DFT results

Crystal; Space group; Method; Result
Sr2RhO4; I4/mmm; DFT (r2SCAN); "colour CIELAB (L*) 52; colour CIELAB (a*) -4; colour CIELAB (b*) 5; colour CIELAB (C*) 6"
NaTl(BF4)2; P-3; DFT (r2SCAN); "electrons per atom (filled shells, Tl 6s) 1.9; band centre from the valence band top (filled shells, Tl 6s) -0.91 eV; electrons per atom (filled shells, Tl 6p) 0.3; band centre from the valence band top (filled shells, Tl 6p) -2.91 eV; electrons per atom (filled shells, B 2p) 0.8; band centre from the valence band top (filled shells, B 2p) -5.17 eV"
GeSbSe; C2/m; r2SCAN+rVV10; "bulk over shear modulus 1.67; longitudinal sound speed 2.91 km/s; transverse sound speed 1.68 km/s; mean sound speed 1.86 km/s; Debye temperature 182 K; minimum lattice thermal conductivity 0.37 W/(m K)"
Sc₂ZrN₂; Immm; DFT (r2SCAN); "absorption of a small sphere in water (400 to 700 nm) 26 μm²/μm³; absorption of a small sphere in water (700 to 1350 nm) 8.2 μm²/μm³"
FrAgHfTe3; P21/m; r2SCAN+rVV10; "field gradient Vzz (Fr) -14.2 ×10²¹ V/m²; field gradient's asymmetry (Fr) 0.61; field gradient Vzz (Ag) 1.02 ×10²¹ V/m²; field gradient's asymmetry (Ag) 0.64; field gradient Vzz (Hf) -11.4 ×10²¹ V/m²; field gradient's asymmetry (Hf) 0.17"
Li₂US₄; Imma; DFT (r2SCAN); mean electron effective mass 7.80 m_e
K₂Ho₂US₆; C2/m; r2SCAN+rVV10 shifted to the HSE06 gap; "refractive index at long wavelengths 2.06; electronic permittivity 4.25; refractive index at 589 nm 2.13; birefringence at long wavelengths 0.155; birefringence at 589 nm 0.186; Abbe number 19"
La₅AlTe₄; I4/m; r2SCAN+rVV10; "reflectance (450 nm) 20 %; reflectance (550 nm) 31 %; reflectance (633 nm) 34 %; reflectance (650 nm) 35 %"
CuGaF₅; Immm; DFT (r2SCAN); density 4.42 g/cm³
BaSeS₃; Pnma; r2SCAN+rVV10; "electrons per atom (filled shells, Ba 5p) 6.0; band centre from the valence band top (filled shells, Ba 5p) -11.84 eV; electrons per atom (filled shells, Se 4p) 3.5; electrons per atom (filled shells, S 3p) 4.8; band centre from the valence band top (filled shells, S 3p) -1.79 eV"
ScZr₂In; P4/mmm; DFT (r2SCAN); "reflectance (450 nm) 50 %; reflectance (550 nm) 55 %; reflectance (633 nm) 66 %; reflectance (650 nm) 66 %"
C₅H₃BrO₂; P2₁/c; r2SCAN+rVV10; distance to the next valence band 0.00 eV